Computed values

1. Al2CuCo (P4/mmm): EAM (force field) average volume per atom 13 Å^3/atom
2. ZrMg2GeO6 (R3): SevenNet-0 (machine-learned potential) average volume per atom 11 Å^3/atom
3. BiSb3Se2Te4 (R3m): PBE+D3(BJ) lattice parameter a 4.223 angstrom, c-axis length 58.36 angstrom, density 6.867 g/cm³, mean nearest-neighbor separation 2.974 angstrom
4. BaTaO3 (Pm-3m), +2% biaxial strain in the (111) plane: DFT-r2SCAN lattice parameter a 4.127 angstrom, density 8.662 g/cm³, mean nearest-neighbor separation 2.227 angstrom, shortest Ta–X distance (X in the first shell) 2.063 angstrom, longest Ta–neighbour distance in the first coordination sphere 2.063 angstrom, out-of-plane strain normal to (111) -1.768 %
5. AlInSbAs (Pmm2): DFT-PBE Voigt–Reuss–Hill shear modulus 26.58 GPa, aggregate Young's modulus Y (VRH) 67.41 GPa, Poisson's ratio from the Hill-averaged bulk and shear moduli 0.268, empirically estimated Vickers hardness 4.014 GPa, longitudinal wave velocity of the polycrystalline aggregate 4.208 km/s, aggregate shear-wave velocity VS 2.369 km/s
6. MoWCSi (P3m1): DFT-PBE average volume per atom 13 Å^3/atom
7. Cd4SSe2Te (Pm): DFT (LDA) (remark: doubtful: it includes the strain energy of another functional's geometry) enthalpy of formation -0.5 eV atom⁻¹
8. ordered Sn0.25Si0.75C (P-43m), under uniaxial strain of -1.6% in the [111] direction: DFT (LDA) lattice parameter a 4.475 angstrom, density 4.653 g/cm³, mean nearest-neighbor separation 1.908 angstrom, shortest Sn–X distance (X in the first shell) 2.074 angstrom, longest Sn–neighbour distance in the first coordination sphere 2.085 angstrom, average transverse strain 0.229 %